DFT results

According to optB86b-vdW, Cu4SnSiS6 [Cm, No. 8] has an E_f of -0.5 eV atom⁻¹.
At the PBEsol level, Ca4PbO5 [I4/m, No. 87] shows an E_f of -2.6 eV atom⁻¹.
According to r²SCAN, Mg2Cd4SeTe5 [P3m1, No. 156] has an E_f of -0.8 eV atom⁻¹.
At the rev-vdW-DF2 level, SnPtS2Se2 [P-3m1] shows an E_f of -0.4 eV atom⁻¹.
At the MACE-MPA-0 (machine-learned potential) level, Ta5W [P4/mmm] shows an E_f of 0.0 eV atom⁻¹.
According to vdW-DF-cx, MoIr2Zn [P4/mmm, No. 123] has an E_f of -0.4 eV atom⁻¹.
At the r²SCAN level, LaTaAs2 [R-3m, No. 166] shows an E_f of -1.0 eV atom⁻¹.
According to LDA, LiTiRuAs [F-43m, No. 216] has an E_f of -0.6 eV atom⁻¹.
According to PBEsol, TiReSeTe3 [P3m1, No. 156] (remark: doubtful: it includes the strain energy of another functional's geometry) has an E_f of -0.2 eV atom⁻¹.
At the PET-OMAD-S (machine-learned potential) level, LiBeAs [P63mc, No. 186] shows an E_f of -0.5 eV atom⁻¹.
At the PBEsol level, PdPtS2 [I4122, No. 98] shows an E_f of -0.4 eV atom⁻¹.
According to RPA@r²SCAN, HfNb3C4 [Pm-3m] has an E_f of -0.7 eV atom⁻¹.